Simulation summary

When Li4 N4 U1 Zr1 (No. 12) is calculated with DFT-r2SCAN, the density ρ is 6.31 g/cm3, the formation energy ΔEcp relative to the most competing phases is 25 meV per atom, the atomisation energy per atom is 4.86 eV atom⁻¹ and the DOS at the Fermi level is 0.20 per eV per atom.
We ran r²SCAN+rVV10 on B2SeS (R3m) and found that its density ρ is 3.67 g/cm3, its formation energy ΔEcp relative to the most competing phases is 38 meV per atom and its atomisation energy per atom is 4.90 eV atom⁻¹.
When Pt1 Sb1 Zr1 (No. 216) is calculated with DFT-PBE, the density ρ is 10.06 g/cm3, the formation energy ΔEcp relative to the most competing phases is 111 meV per atom, the atomisation energy per atom is 5.55 eV atom⁻¹ and the DOS at the Fermi level is 1.34 per eV per atom.
When O12 Rb2 Sr1 V4 (No. 123) is calculated with r²SCAN+rVV10, the density ρ is 3.21 g/cm3, the formation energy ΔEcp relative to the most competing phases is 25 meV per atom and the atomisation energy per atom is 5.72 eV atom⁻¹.
We ran DFT-r2SCAN on Bi1 F4 Tl1 (No. 141) and found that its density ρ is 7.77 g/cm3, its formation energy ΔEcp relative to the most competing phases is 69 meV per atom and its atomisation energy per atom is 3.64 eV atom⁻¹.
We ran DFT-r2SCAN on B1 Li4 N5 (No. 65) and found that its density ρ is 1.46 g/cm3, its formation energy ΔEcp relative to the most competing phases is 62 meV per atom and its atomisation energy per atom is 4.24 eV atom⁻¹.
We ran DFT-r2SCAN on TiSi5O12 (P1) and found that its density ρ is 2.05 g/cm3, its formation energy ΔEcp relative to the most competing phases is 39 meV per atom and its atomisation energy per atom is 6.48 eV atom⁻¹.
We ran DFT-r2SCAN on La2Ni2In (Cmmm) and found that its density ρ is 7.32 g/cm3, its formation energy ΔEcp relative to the most competing phases is -12 meV per atom, its atomisation energy per atom is 4.37 eV atom⁻¹ and its DOS at the Fermi level is 0.65 per eV per atom.
We ran DFT-r2SCAN on Cr4 Fe1 Na1 Se8 (No. 216) and found that its density ρ is 4.99 g/cm3, its formation energy ΔEcp relative to the most competing phases is 29 meV per atom and its atomisation energy per atom is 3.65 eV atom⁻¹.
We ran r²SCAN+D4 on PBrCl8 (Cm) and found that its density ρ is 2.30 g/cm3 and its formation energy ΔEcp relative to the most competing phases is 74 meV per atom.
We ran r²SCAN+U on Cr2 F6 Rb1 (No. 19) and found that its density ρ is 3.27 g/cm3 and its formation energy ΔEcp relative to the most competing phases is 55 meV per atom.
When Pt5TlAs (P4/mmm) is calculated with DFT-r2SCAN, the density ρ is 17.77 g/cm3, the formation energy ΔEcp relative to the most competing phases is 15 meV per atom, the atomisation energy per atom is 4.94 eV atom⁻¹ and the DOS at the Fermi level is 0.17 per eV per atom.
When B1 Ge3 Hf1 Ta4 (No. 63) is calculated with DFT-PBE, the density ρ is 13.24 g/cm3, the atomisation energy per atom is 6.81 eV atom⁻¹ and the DOS at the Fermi level is 0.41 per eV per atom.
As measured, TlGaSe2 (C2/c) has a density of 6.4 g/cm³. When monoclinic thallium gallium diselenide is calculated with DFT-r2SCAN, the density ρ is 6.27 g/cm3, the formation energy ΔEcp relative to the most competing phases is -85 meV per atom and the atomisation energy per atom is 3.19 eV atom⁻¹.
We ran DFT-PBE on CaC2O4Cl2 (Fdd2) and found that its density ρ is 1.65 g/cm3, its formation energy ΔEcp relative to the most competing phases is 57 meV per atom and its atomisation energy per atom is 5.32 eV atom⁻¹.
When K1 Pd1 Rb1 (No. 216) is calculated with r²SCAN+rVV10, the density ρ is 3.19 g/cm3, the formation energy ΔEcp relative to the most competing phases is 167 meV per atom and the atomisation energy per atom is 1.91 eV atom⁻¹.